First-principles data

non-crystalline In-Ga oxide of metal composition In:Ga = 3:1, O atom (neighbours In at 2.12 Å (which has 5 O), In at 2.22 Å (6 O), In at 2.26 Å (6 O), In at 2.26 Å (6 O); 2.33 Å from the defect) at an O vacancy (charge +2; the missing O was bonded to 2 In and 1 Ga; nearest metals Ga at 2.3 Å, In at 2.5 Å, In at 2.5 Å, Ga at 2.6 Å and In at 2.9 Å), broadening = 1 eV, energy calibrated to expt. ZnO peak
functional: LAK with a full core hole on r²SCAN geometries
remark: not checked against measurements; a learned potential made the glass
O K-edge absorption cross section at the 1st of 2 peaks: 1.14 Mb
cross section at the 2nd of 2 maxima in the O K-edge NEXAFS: 0.74 Mb